gas-phase reaction WO(NH2)3Cl + NH3 → WO(NH2)4 + HCl / ωB97M-V//ωB97X-D3(BJ) / Eckart tunneling factor at the highest transition state (100 °C) 1 / Eckart tunneling factor at the highest transition state (200 °C) 1 / Eckart tunneling factor at the highest transition state (300 °C) 1 / Eckart tunneling factor at the highest transition state (400 °C) 1
a-In-Ga-O (cation ratio In:Ga = 1:1), O atom (bonded to 1 In and 2 Ga at 1.86 to 2.08 Å), defect-free, quenched sample 8 / DFT-r2SCAN (remark: such values missed their lab check; a learned potential made the glass) / quadrupole coupling C_Q of ¹⁷O 4.63 MHz / field-gradient asymmetry η 0.86